Calculated properties

bare TiN(100), ordered monolayer of the carboxylic acid C12H22O2 (R-COOH → RCOO* + ½ H2, R = undec-10-enyl), 3.74 molecules per nm², 1 per cell by r2SCAN+rVV10 on rev-vdW-DF2 geometries (remark: this kind of calculation missed its lab check; such changes were mostly too negative) -> change in work function on coating 0.55 eV
3C-silicon carbide, Ni atom occupying a Si lattice site (Ni_Si), 3C polytype, charge -1, spin 3/2, about Td symmetry, nucleus: Si with 4 C at 1.88 to 1.89 Å, 6.16 Å from the atom with the most spin, mean of 12 alike by HSE06 -> net spin on the atom (in its Voronoi cell) 0.002 electrons, net p spin on the atom (in its PAW sphere) 0.001 electrons
interstitial O near the a-ZrO2/a-SiO2 interface, 0.8 Å from interface 1 in a-ZrO2, bonded to 2 O for q = +2 and to 3 Zr for q = -2 by HSE06 (remark: one site in one model; the defect moves or rebonds away from this site) -> net spin moment (charge state 0) 0.00 μB, length of the O atom's shortest bond, to Zr (charge state 0) 2.076 Å, intrinsic atomic orbital (IAO) charge of the O atom (charge state 0) -0.81 e
amorphous-phase Ga2O3, H atom (neighbours Ga at 1.59 Å (which has 3 O), Ga at 2.19 Å (4 O); nearest O at 2.46 and 2.58 Å) at an O vacancy holding one H (charge 0; as H on metal; the missing O was bonded to 3 Ga; nearest metals Ga at 1.9 Å, Ga at 2.1 Å, Ga at 2.1 Å, Ga at 3.1 Å and Ga at 3.6 Å) by r2SCAN (remark: not checked against measurements; a learned potential made the glass; this form is never the stable one in HSE06) -> isotropic ¹H hyperfine coupling 5.2 MHz, principal ¹H hyperfine value (smallest in size) 4.2 MHz, principal ¹H hyperfine value (middle in size) 4.6 MHz, principal ¹H hyperfine value (largest in size) 6.9 MHz
vitreous SnO2, reaction Sn-O + H2O → Sn-OH + H-O of one molecule with one Sn-O bond, scission of a representative 2.05 Å bond, with 6 O around the attacked tin and 3 Sn around the leaving oxygen, whose other bonds lie 102° and 130° from it by PBE0-D3(BJ) on r2SCAN+rVV10 geometries (remark: a learned potential made the glass) -> computed gap of the cell at Γ (before the molecule comes) 3.08 eV, computed gap of the cell at Γ (with the molecule beside it, before it reacts) 2.89 eV
rutile (titanium dioxide), Rh atom occupying a Ti lattice site (Rh_Ti), charge +2, spin 3/2, about C2 symmetry, nucleus: O with 3 Ti at 1.95 to 1.98 Å, 3.53 Å from the atom with the most spin, mean of 4 alike by HSE06 (remark: the ground state is unsure) -> principal ¹⁷O hyperfine value (smallest in size) 0.10 MHz, principal ¹⁷O hyperfine value (middle in size) -0.59 MHz, principal ¹⁷O hyperfine value (largest in size) -2.62 MHz, core-polarization part of the isotropic ¹⁷O hyperfine coupling 0.83 MHz
an O vacancy with added NH near the interface of orthorhombic Hf0.5Zr0.5O2(100) on amorphous SiO2, 0.3 Å into the orthorhombic Hf0.5Zr0.5O2 from interface 1 by TASK (remark: one site in one model; the same calculation in HSE06 missed its lab check) -> transition level above valence band of orthorhombic Hf0.5Zr0.5O2 (0/-1) 5.01 eV
diamond cubic Si (Fd-3m), Au on Si's site next to interstitial Fe, charge +1, spin 1, about Cs symmetry by PBEsol on HSE06 geometries (remark: another electronic state than HSE06's; may be spin-contaminated) -> net spin on all the Au atoms -0.06 electrons, net spin on all the Fe atoms 1.88 electrons, net spin on all the Si atoms 0.18 electrons
Mo(100) without adsorbates, recoil ejection of Mo from the surface, recoil direction 25° off the outward surface normal, random unblocked azimuth, given to an outermost Mo atom with 9 Mo-Mo bonds to the surface, 0.79 nm² supercell, 0 K by r2SCAN molecular dynamics (remark: this method missed its lab check on differences between elements' cohesive energies; a weaker kick sends it skimming sideways, and might free it in the end; from the kinematics of one elastic head-on hit from behind, so not a sputtering threshold) -> minimum He ion energy to give the threshold recoil 55.1 eV, minimum Ne ion energy to give the threshold recoil 14.8 eV, minimum Ar ion energy to give the threshold recoil 10.2 eV, minimum Kr ion energy to give the threshold recoil 8.51 eV, minimum Xe ion energy to give the threshold recoil 8.68 eV, minimum electron energy to give the threshold recoil 289 keV
In-Ga-Zn oxide (amorphous, 1:1:4 metal atomic ratio), O atom (bonded to 1 In, 1 Ga and 1 Zn; 3.29 Å from the defect) at an O vacancy (charge +2; the missing O was bonded to 1 Ga and 3 Zn; nearest metals Ga at 1.8 Å, Zn at 2.0 Å, Zn at 2.3 Å, Zn at 2.5 Å and Ga at 2.9 Å) by r2SCAN (remark: such values missed their lab check; a learned potential made the glass) -> quadrupole coupling C_Q of ¹⁷O 4.36 MHz, field-gradient asymmetry η 0.66
In-Ga-Zn oxide (amorphous, 3:1:1 metal atomic ratio), Zn atom (bonded to 4 O at 1.92 to 2.02 Å), melt-quench model no. 6, without defects by HSE06 on r2SCAN geometries (remark: such values missed their lab check; a learned potential made the glass) -> quadrupole coupling C_Q of ⁶⁷Zn -15.1 MHz
h-boron nitride, Mg–H complex (Mg_B–H_i), at the measured lattice, charge 0, atom: N with 1 H at 1.02 Å, 2 B at 1.45 Å and 1 Mg at 2.10 Å, 1.0 Å from the defect by r2SCAN ΔSCF (remark: such values missed their lab check) -> core-level N 1s binding-energy shift (relative to the perfect crystal) 0.46 eV, initial-state part of the N 1s shift (relative to the perfect crystal) 0.34 eV, final-state (screening) part of the N 1s shift (relative to the perfect crystal) 0.12 eV
niobium arsenide (I41md), substrate-free layer, 0.68 nm thick, parallel to the (112) plane, 6 atomic planes, asymmetric terminations, Nb-terminated upper surface with an ordered array of 3.2 O adatoms per nm², 300 K, current parallel to [1-10] by RPBE on rescaled r2SCAN geometries (remark: not checked against measurements; functionals differ widely on its moments; another spin state competes; for the clean film: very sensitive to the Fermi level) -> ratio to the clean film's ballistic conductance (along the same crystal direction) 1.95
Al(C2H5)2(MeCp) adsorbed on Al-terminated D023-ZrAl3(110) by detailed balance with unit sticking on r2SCAN+rVV10//rev-vdW-DF2 (remark: the same calculation in rev-vdW-DF2 missed its lab check on binding energies; some starts fell apart, so it may be short-lived) -> log10 of the desorption rate constant in s⁻¹ (200 °C) 5.7, log10 of the desorption rate constant in s⁻¹ (300 °C) 7.9, log10 of the desorption rate constant in s⁻¹ (400 °C) 9.4
indium interfacial diffusion at the coincidence-lattice interface of Ru(0001) against Ti-terminated TiN(111), 16:13 coincidence cell, rotation angle 13.9°, TiN strained by 0.3% and 0.3% by r2SCAN (remark: this method missed its lab check; an idealized interface) -> energy of the substitutional In above the most stable state of In there 0.00 eV, energy of the pair of substitutional In and a vacancy on Ru sites above the most stable state of In there 1.34 eV
rearranged form of bare monoclinic HfO2(001), after adsorbing 8.5 HBr per nm², reaction HBr(g) → HBr(surface, split or whole), 1.05 nm² cell by rev-vdW-DF2//r2SCAN+rVV10 (remark: not checked against measurements; a rebuilt layer, which a real surface needn't reach) -> mean reaction energy (from 5.7 per nm² up to this coverage) -0.74 eV
bare Cu(111), surface Cu atom (bonded to 9 Cu, and to N of the adsorbate; 0.4 Å above the adsorbate-free surface's top heavy atom; one of 3 alike) beside intact adsorbed ZrCp(NMe2)3, coverage 0.67 per nm² by r2SCAN on r2SCAN+rVV10 geometries -> Bader charge of Cu (ground state) 0.07 e, Bader charge of Cu (with the core hole, counting its charge) 0.56 e
amorphous Ga-Zn-O with Ga:Zn = 2:1, O atom (bonded to 3 Ga; 3.47 Å from the defect) at an O vacancy holding two H (charge 0; as two H on metals; the missing O was bonded to 2 Ga and 2 Zn; nearest metals Zn at 1.7 Å, Ga at 2.0 Å, Ga at 2.2 Å, Zn at 2.4 Å and Zn at 3.5 Å) by r2SCAN (remark: not checked against measurements; a learned potential made the glass; with the core hole its sign may differ) -> initial-state O 1s binding-energy shift (relative to its element's mean in the defect-free film) -0.18 eV, initial-state O 1s binding-energy shift (relative to the same atom without the defect) 0.05 eV
hydrolytic cleavage of the silicon–oxygen bond of the SiO2 model compound Si(OH)F2-OSiH3 by H3O⁺ in aqueous acid, 1 further explicit water, etchant at 1 mol/L, associative path by DLPNO-CCSD(T)/CBS//B3LYP-D4 plus ωB97M-V/SMD solvation (remark: this method missed its lab check; with so few waters the separated reactants lie too high, so the etchant seems too reactive) -> Gibbs energy of the reactant complex relative to the separated reactants (25 °C) 29.8 kJ/mol, Gibbs energy of the first transition state relative to the separated reactants (Si-O forms, 25 °C) 62.6 kJ/mol, Gibbs energy of the first intermediate relative to the separated reactants (adduct, 25 °C) 60.0 kJ/mol, Gibbs energy of the second transition state relative to the separated reactants (H transfer, 25 °C) 105.2 kJ/mol, Gibbs energy of the second intermediate relative to the separated reactants (adduct, 25 °C) 83.9 kJ/mol, Gibbs energy of the third transition state relative to the separated reactants (Si-O breaks and H transfer, 25 °C) 86.7 kJ/mol
AlN(0001) with 75% OH and 25% H2O on the top-layer Al sites, Al atom (bonded to 3 Cl, and to 3 O of the surface) of intact adsorbed AlCl3, adsorbate coverage of 1.00 per nm² by PBEsol ΔSCF on r2SCAN+rVV10 geometries (remark: its lab check passed, but had no case like this; the slab has an unscreened polarization field; the surface is metastable, as it has a lower form; the slab's own field lowers the top's lines by roughly 0.55 eV against the substrate's; a bond of the surface opens) -> core-level Al 2p3/2 binding-energy shift (relative to the substrate's own line) 0.69 eV
wurtzite GaN (P63mc), Mn on Ga's site next to O on N's site, charge +1, spin 2, about Cs symmetry, nucleus: Ga with 4 N at 1.93 to 1.95 Å, 3.23 Å from the atom with the most spin, mean of 2 alike by DD-PBE0 on HSE06 geometries (remark: the isotropic part lacks core polarization) -> isotropic ⁶⁹Ga hyperfine coupling a 16.2 MHz, axial ⁶⁹Ga hyperfine coupling b (A∥ = a + 2b) 1.16 MHz
cubic indium oxide, Ag atom occupying an In lattice site (Ag_In), most favourable atomic arrangement for each defect charge by DD-r2SCAN (remark: its two charges lie on unlike sites or axes; not checked against measurements) -> transition level above valence band (+1/0) 1.26 eV, pressure coefficient of the transition level's height above the valence band (+1/0) 20 meV/GPa, pressure coefficient of the transition level's depth below the conduction band (+1/0) 16 meV/GPa
aqueous MoO2(OH)-OMoO2OH + H3PO4 reaction (Mo–O cleavage, MoO3 cluster model), +1 explicit H₂O, etchant 1 mol/L, metal coordinates the incoming group first by ωB97M-V/C-PCM//B3LYP-D4 (remark: this method missed its lab check; includes the metal's uptake of water; the metal may hold too few waters; forms with a further bridge, which can be much lower, were left out) -> Gibbs energy of the first transition state relative to the separated reactants (Mo-O forms, 25 °C) -9.2 kJ/mol, Gibbs energy of the intermediate relative to the separated reactants (with the bond whole and a new group other than water on the metal, 25 °C) -32.7 kJ/mol, Gibbs energy of the second transition state relative to the separated reactants (Mo-O breaks and H transfer, 25 °C) 9.0 kJ/mol, Gibbs energy of the product complex relative to the separated reactants (25 °C) 15.6 kJ/mol
bilayer of GaSe-type Ga2SSe (S-Ga-Ga-Se from the bottom) on PtSe2 in AbC AccA stacking, sites labeled bottom to top, uppercase for anions and lowercase for cations, strained to the same lattice parameter by LDA (remark: not checked against measurements) -> valence band maximum relative to the vacuum above -5.264 eV, conduction band minimum relative to the vacuum above -4.061 eV
gas-phase ligand exchange Ir(hfac)(CO)2 + BH3 → IrH(CO)2 + BH2OC(CF3)(CHC(CF3)(O)), hfac: hexafluoroacetylacetonate by ωB97M-V//ωB97X-D3(BJ) -> Eckart tunneling factor at the highest transition state (100 °C) 1, Eckart tunneling factor at the highest transition state (200 °C) 1, Eckart tunneling factor at the highest transition state (300 °C) 1, Eckart tunneling factor at the highest transition state (400 °C) 1
the intermediate in the aqueous cleavage of the Cd-Te bond of Cd(OH)(H2O)2-TeH (a cluster model of CdTe) by HF, 3 further explicit waters, etchant at 1 mol/L, a path on which the metal first binds the new group; at this point: with the bond whole and a new group other than water on the metal by B3LYP-D4/C-PCM -> Cd-Te distance (bond to the leaving group) 2.740 Å, Cd-F distance (new bond) 2.275 Å, angle between the new bond and the bond to the leaving group 128 degrees
the gas-phase oxidative addition Ir(EtCp)(CO) + CH3OH → IrH(CH3O)(EtCp)(CO) by transition-state theory with Eckart tunneling on PBE0-D3(BJ)//ωB97X-D3(BJ) (remark: the same calculation in ωB97M-V missed its lab check on rates; needs a change of spin, so may be far slower; overstated, as the saddle lies below the reactants; may be far slower at low pressure; a path in another spin may be far faster; strong spin-orbit coupling is left out) -> log10 of the rate constant in cm³ molecule⁻¹ s⁻¹ (100 °C, singlet path, high-pressure limit) -10.5, log10 of the rate constant in cm³ molecule⁻¹ s⁻¹ (200 °C, singlet path, high-pressure limit) -11.5, log10 of the rate constant in cm³ molecule⁻¹ s⁻¹ (300 °C, singlet path, high-pressure limit) -12.2, log10 of the rate constant in cm³ molecule⁻¹ s⁻¹ (400 °C, singlet path, high-pressure limit) -12.6
gas-phase reaction AuMe3(PH3) → AuMe3 + PH3 by ωB97M-V//PBE0-D3(BJ) (remark: this method missed its lab check) -> Gibbs energy of reaction at 700 K and 1 bar 6 kJ/mol
uncovered (0001) face of ruthenium, N atom (bonded to 2 C and Hf) of intact adsorbed Hf(NEt2)4, adsorbate coverage of 0.63 per nm² by r2SCAN ΔSCF on r2SCAN+rVV10 geometries (remark: its lab check passed, but had no case like this; the hole is probably overscreened in this small cell; a charge-transfer final state, so the main line may lie higher) -> core-level N 1s binding energy (from the Fermi level, calibrated to one measured line) 397.80 eV
amorphous In-Ga-O with In:Ga = 2:1, Ga atom (bonded to 5 O; 2.27 Å from the defect) at interstitial H (charge -1; as a hydroxyl; nearest metals Ga at 2.3 Å, Ga at 2.4 Å, In at 2.6 Å, In at 2.8 Å and Ga at 3.0 Å) by r2SCAN (remark: not checked against measurements; a learned potential made the glass; it may ionize in a larger cell; metals trap two of the electrons, and in HSE06 such forms are almost never as stable as charge +1; includes a lasting rearrangement of the glass; without the cell's charged background, about 0.2 eV higher per unit of positive charge; with the core hole its sign may differ) -> initial-state Ga 1s binding-energy shift (relative to its element's mean in the defect-free film) -0.49 eV, initial-state Ga 1s binding-energy shift (relative to the same atom without the defect) -0.43 eV
amorphous In-Ga-O with In:Ga = 1:5, O atom (bonded to 3 Ga; 3.29 Å from the defect) at an O vacancy (charge +2; the missing O was bonded to 3 Ga; nearest metals Ga at 1.9 Å, Ga at 2.2 Å, Ga at 2.8 Å, Ga at 3.0 Å and Ga at 3.3 Å) by r2SCAN (remark: not checked against measurements; a learned potential made the glass; includes a lasting rearrangement of the glass; without the cell's charged background, about 0.2 eV higher per unit of positive charge; with the core hole its sign may differ) -> initial-state O 1s binding-energy shift (relative to its element's mean in the defect-free film) 0.16 eV, initial-state O 1s binding-energy shift (relative to the same atom without the defect) 0.14 eV
4-layer stack of H-MoTe2 in AbA CaC AcA CbC stacking, sites labeled bottom to top, uppercase for anions and lowercase for cations by rev-vdW-DF2 (remark: not checked against measurements; sensitive to the choice of valence shells) -> interlayer binding energy (per interface) 23.19 meV/Å²